## cubic ordered ZnTe0.25Se0.75 (P-43m), at 8 GPa
PBEsol+D3 results
average electron effective mass: 0.11 mₑ

## cubic ordered CdTe0.25S0.75 (P-43m), +2.4% uniaxial deformation along [111], cell otherwise fixed
PBE results
average electron effective mass: 0.09 mₑ

## rhombohedral ordered In0.25Al0.75P0.25As0.75 (R3m)
PBE results
average electron effective mass: 0.09 mₑ

## SrPbZr2O6 (Pmm2), -1.6% biaxial strain in the (010) plane
PBE results
remark: doubtful
average electron effective mass: 1.21 mₑ

## rhombohedral LiInPI (R3m), at 2 GPa
PBEsol results
average electron effective mass: 0.39 mₑ

## trigonal ordered Al0.25Ga0.75N (P3m1), -2.25% strain applied along the [11-20] axis
PBE results
average electron effective mass: 0.21 mₑ

## MgPb2S2Se (Immm)
LDA results
average electron effective mass: 0.20 mₑ

## MoSeTe (P-6m2), +2.25% biaxial strain in the (0001) plane, other dimensions held
PBEsol results
remark: doubtful: the gap is so narrow that the bands may be inverted
average electron effective mass: 0.64 mₑ

## trigonal Rb2PtC2 (P-3m1), at the lattice parameters of Cs2PtC2
r²SCAN results
average electron effective mass: 0.28 mₑ

## Pb2ZrSnO6 (P4/mmm), at 2.5 GPa
PBE results
average electron effective mass: 0.29 mₑ

## monoclinic ordered Hg0.125Zn0.875Te (Pm)
RPBE results
average electron effective mass: 0.06 mₑ

## LiBiTi2O6 (R3), +1% biaxial strain in the (0001) plane
r2SCAN+SOC results
average electron effective mass: 1.32 mₑ

## monoclinic GeSi2N4 (P21/m), [010], [100] shear strain component = +4.5%
PBE results
average electron effective mass: 0.42 mₑ

## monoclinic SnCdGe2N4 (Cm)
vdW-DF results
remark: doubtful: the gap is so narrow that the bands may be inverted
average electron effective mass: 0.43 mₑ

## monoclinic lanthanum tantalate (P2/c)
PBE results
remark: doubtful
average electron effective mass: 1.83 mₑ

## rhombohedral ordered Ga0.5In1.5O3 (R3)
WC results
average electron effective mass: 0.14 mₑ